Calculated properties

Cu1 Ir16 O48 Sr7 in #5 was studied in r²SCAN, where its formation energy equals -1.30 eV/atom.
Within r²SCAN, Al1 S1 Se2 Si2 Zr3 in #59 is found to have a formation energy of -1.19 eV/atom.
Cs3 Mo3 O24 P1 S5 in #1 was studied in r2SCAN+U, where its formation energy equals -1.94 eV/atom.
Within r²SCAN, Lu4BiSb3 in Pm-3m is found to have a formation energy of -1.13 eV/atom.
K5Ba3Bi4Zr4O24 in P-43m was studied in r²SCAN, where its formation energy equals -2.34 eV/atom.
LiHf3NiPd2AlSn2 in Imm2 was studied in r²SCAN, where its formation energy equals -0.68 eV/atom.
ordered Li3Rh2Pt4Ge1.5Si1.5 in #164 was studied in r2SCAN+rVV10, where its formation energy equals -0.48 eV/atom.
La16 Ni8 O33 in #82 was studied in r²SCAN, where its formation energy equals -2.94 eV/atom.
Within r²SCAN, N27 Nb1 Ta1 V25 in #187 is found to have a formation energy of -1.34 eV/atom.
Within r²SCAN, Pr1 Ru1 Si1 in #129 is found to have a formation energy of -0.82 eV/atom.
Ca4MgSn5F30 in P-1 was studied in rev-vdW-DF2, where its formation energy equals -3.12 eV/atom.
Al1 C1 Th2 in #51 (no spin) was studied in r²SCAN, where its formation energy equals -0.29 eV/atom.